Simulation summary

1. Ga impurity at the Mo(110)/bcc-Ta(110) coincidence-site-lattice interface, 0.63 nm² of interface per solute atom, supercell with 9:8 surface cells, rotation angle 19.5°, in-plane strains in Ta of 1.1% and 1.1%: GGA-PBEsol (remark: the same calculation in r2SCAN missed its lab check; an idealized interface, with no sites tried inside the Ta; an atom of the conductor has entered the other material) Rice-Wang change in the work of separation per solute atom (negative if embrittling) (solute on the Mo fracture surface) -1.42 eV
2. Pd at the [1̄11] Σ13 (431) symmetric tilt grain boundary in bcc Mo, Γ = 1/1.01 atoms/nm²: r²SCAN (remark: only its sign was checked against measurements) Rice-Wang change in the work of separation per solute atom (negative if embrittling) (solute at its most stable site on either fracture surface) -0.84 eV, change in the work of separation per area (solute at its most stable site on either fracture surface) -0.13 J/m²
3. copper substituting for cobalt at the coincidence interface between Si-terminated CoSi₂(111) and Si-terminated 3C-SiC(111), one solute atom per 1.10 nm², with SiC strained 1.5% and 1.5% to fit a 9:13 surface-cell match at 13.9° rotation: RPBE (remark: the same calculation in r2SCAN missed its lab check; an idealized interface, with no sites tried inside the SiC) Rice-Wang change in the work of separation per solute atom (negative if embrittling) (solute on the CoSi2 fracture surface) -0.31 eV
4. P substituting for Si at the coincidence interface of tetragonal MoSi2(110) with TiN(001), one solute atom per 1.06 nm², matched at 6:12 surface cells, rotated by 1.7°, TiN strained by 2.7% and -3.8%: r²SCAN (remark: this method missed its lab check; an idealized interface, with no sites tried inside the TiN) Rice-Wang change in the work of separation per solute atom (negative if embrittling) (solute on the MoSi2 fracture surface) 0.27 eV, change in the work of separation per area (solute on the MoSi2 fracture surface) 0.04 J/m²
5. Bi at the Σ13 (431)[-111] symmetric tilt grain boundary in fcc Cu, one solute atom per 0.98 nm²: RPBE (remark: only its sign in r2SCAN was checked against measurements) Rice-Wang change in the work of separation per solute atom (negative if embrittling) (solute at its most stable site on either fracture surface) -1.37 eV
6. Ni substituting for Al at the Σ5 (310)[001] symmetric tilt grain boundary in CsCl-type IrAl, one solute atom per 0.85 nm²: RPBE (remark: not checked against measurements) Rice-Wang change in the work of separation per solute atom (negative if embrittling) (solute at its most stable site on either fracture surface) 0.87 eV
7. interstitial F at the coincidence interface of C54 TiSi2(001) with N-terminated TiN(111), one solute atom per 1.38 nm², matched at 7:19 surface cells, rotated by 4.2°, TiN strained by -3.1% and -3.6%, with a the shortest axis and c the longest: RPBE (remark: the same calculation in r2SCAN missed its lab check; an idealized interface, with no sites tried inside the TiN; on the faces it's nearly two separate defects; the fracture surfaces are metastable; may depend strongly on the coverage; the host has moments that may be an artifact; the conductor would break within itself first) Rice-Wang change in the work of separation per solute atom (negative if embrittling) (solute on the TiSi2 fracture surface) -2.85 eV
8. Al_Ni at the NiSi₂(111) (Si-terminated)/TiN(111) (N-terminated) coincidence interface, one solute atom per 0.88 nm², with TiN strained -2.8% and -2.8% to fit a 7:12 surface-cell match at 10.9° rotation: RPBE (remark: the same calculation in r2SCAN missed its lab check; an idealized interface, with no sites tried inside the TiN; the conductor would break within itself first; the fracture surfaces are metastable) Rice-Wang change in the work of separation per solute atom (negative if embrittling) (solute on the TiN fracture surface) -0.69 eV